Within rev-vdW-DF2, the dissociation step *SiBr$_{3}$CH$_{3}$ → *SiBr$_{3}$ + *CH$_{3}$ on the (110) facet of Mo (remark: not checked against measurements) is found to have a reaction energy (each species adsorbed separately) of -0.92 eV.
the elementary step Si$_{2}$Cl$_{6}$* → SiCl$_{2}$SiCl$_{3}$* + Cl* on NiSi(111) (Ni/Si termination, Si precoverage 2.6 nm⁻²) (1.16 nm² of surface per periodic cell) was studied in RPBE//rev-vdW-DF2 (remark: not checked against measurements), where its reaction energy (each species adsorbed separately) equals -0.79 eV.
The reaction OH* + OctSH → C8H17S* + H2O (OctSH = 1-octanethiol) on amorphous SiO$_{2}$ with a methylated surface, used as a model of SiOCH, having 2.8 Si-CH$_{3}$ and 1.4 OH per square nanometer (cell footprint 2.90 nm²) was studied in ωB97M-V//r²SCAN+rVV10 (remark: not checked against measurements; one patch of a glass that a learned potential made; the slab may have a lower form), where its reaction energy (from the separated reactants to the adsorbed products) equals -0.13 eV, its reaction energy (from the separated reactants to the separated products) equals 0.02 eV and its desorption energy of the gaseous product equals 0.15 eV.
Within RPBE//r²SCAN+rVV10, the etch step O3(g) → O (on 3 Ru) + O2 (on 3 Ru) (O3 breaking its O-O bond) on bare Ru(0001) (1.01 nm² cell) (remark: not checked against measurements) is found to have a reaction energy (from the separated reactants to the product) of -5.39 eV.
Within rev-vdW-DF2//r²SCAN+rVV10, the reaction O-H* + HfI4 → O-HfI3* + HI at a full inhibitor layer of ethanol (bound by EtOH + OH* → C2H5O* + H2O; 5.9 per nm²), less one molecule per cell, on a-HfO$_{2}$ (6.7 OH/nm²) (cell footprint 1.19 nm²) (remark: not checked against measurements; one patch of a glass that a learned potential made) is found to have a reaction energy (from the separated reactants to the separated products) of 0.72 eV.
Within HSE06-D3(BJ)//r²SCAN+rVV10, the reaction H* + H* → H2(g) (recombinative desorption) at two top atoms that surface each other across a trough (Ge-H and Ge-H) on H-covered Si(110) (1.25 nm² cell) (remark: not checked against measurements) is found to have a reaction energy (to the separated products) of 1.80 eV, a reaction energy (to the adsorbed products, before desorption) of 1.76 eV and a desorption energy of the gaseous product of 0.05 eV.
the reaction Rh(hfac)(CO)2* + O* → Rh(CO)2* + CF3C(O)2CHC(CF3)O* on Rh(111) (hfac: hexafluoroacetylacetonate) was studied in rev-vdW-DF2 (remark: this method puts whole depositions too far uphill), where its reaction energy (each species adsorbed separately) equals 0.94 eV.
The reaction ZnEt2 → C4H9Zn* + H* (by C-H scission, with the H going to the surface's N; ZnEt2 = diethylzinc) on bare TiN(100) (1.16 nm² cell) was studied in optB88-vdW//r²SCAN+rVV10 (remark: not checked against measurements; the product is barely a minimum), where its reaction energy (from the separated reactants to the adsorbed products) equals 0.33 eV.
the formation of NH* and OH* from NH$_{2}$* and O* on the Si-terminated (021) surface of C49-TiSi$_{2}$ (lattice constants a < c < b) was studied in r²SCAN+rVV10//rev-vdW-DF2 (remark: not checked against measurements), where its reaction energy (each species adsorbed separately) equals 0.50 eV.
H$_{2}$O(ads) → OH(ads) + H(ads) on hexagonal MoSi$_{2}$(10$\bar{1}$1) (Si termination) was studied in optB88-vdW//rev-vdW-DF2 (remark: not checked against measurements), where its reaction energy (each species adsorbed separately) equals -1.27 eV.
Within rev-vdW-DF2//r²SCAN+rVV10, the reaction SiMe3(OMe) → C4H11OSi* + H* (by C-H scission; SiMe3(OMe) = methoxytrimethylsilane) on clean W(110) (cell footprint 1.13 nm²) (remark: not checked against measurements) is found to have a reaction energy (from the separated reactants to the adsorbed products, with the surface annealed) of -1.88 eV.
Within r²SCAN+rVV10//rev-vdW-DF2, cyclo[CH$_{2}$CH$_{2}$CH$_{2}$CH$_{2}$CHCH]* → cyclo[CH$_{2}$CH$_{2}$CH$_{2}$CHCHCH]* + H* on Ir(111) (remark: not checked against measurements) is found to have a reaction energy (each species adsorbed separately) of -0.70 eV.
Within RPBE//rev-vdW-DF2, the reaction Ni(CH2CHCH2)(Cp)* → Ni(cyclo[CCHCHCHCH])(CH2CHCH2)* + H* on Al/Ni-terminated NiAl(110) (remark: this method puts whole depositions too far uphill) is found to have a reaction energy (each species adsorbed separately) of 0.15 eV.
Within RPBE//rev-vdW-DF2, SiF$_{2}$CH$_{3}$* -> SiFCH$_{3}$* + F* on IrSi(011) with Si termination, in the b < a < c setting (remark: not checked against measurements) is found to have a reaction energy (each species adsorbed separately) of -0.61 eV.
Within rev-vdW-DF2, the reaction CN* → C* + N* on N-terminated ε-TaN(10-11) (remark: not checked against measurements) is found to have a reaction energy (each species adsorbed separately) of 0.22 eV.
the reaction cyclo[C(CH3)(SiH3)CHCHCHCH]* → cyclo[C(CH3)(SiH2)CHCHCHCH]* + H* on Sc/Si-terminated ScSi(010) (axes c < a < b) was studied in r²SCAN+rVV10//rev-vdW-DF2 (remark: not checked against measurements; the program warned about an electronic state), where its reaction energy (each species adsorbed separately) equals -0.11 eV.
Within r²SCAN on r²SCAN+rVV10 geometries, the reaction P-O + NH3 → P-NH2 + H-O of one molecule with one P-O bond in amorphous Si$_{28}$B$_{6}$P$_{4}$O$_{75}$ (BPSG, 3 B : 2 P : 14 Si) (for one 1.57 Å bond taken as typical, with O (linking 1 P and 1 Si at 138°) displaced from the attacked P (4-fold coordinated by O)) (remark: the same calculation in r2SCAN+rVV10 missed its lab check on reaction energies; the glass is a bond-switching model) is found to have a reaction energy (from the free gas and the empty glass, negative if favourable) of 0.55 eV.
Within rev-vdW-DF2//r²SCAN+rVV10, the reaction [C4H10N]H* + Hf(NMe2)4 → [C4H10N]Hf(NMe2)3* + HNMe2 (Hf(NMe2)4 = tetrakis(dimethylamido)hafnium) at a full inhibitor layer of butylamine (bound by BuNH2 → C4H11N*; 1.7 per nm²) on amorphous Si$_{3}$N$_{4}$ film surface with NH$_{2}$ and NH site densities of 4.3 and 4.3 nm⁻², respectively (cell footprint 1.16 nm²) (remark: not checked against measurements; its edge-sharing tetrahedra may be unusually reactive; one patch of a glass that a learned potential made; other bonds change too; the slab has a lower form) is found to have a reaction energy (from the separated reactants to the adsorbed products) of -1.15 eV and a reaction energy (from the separated reactants to the separated products) of -0.74 eV.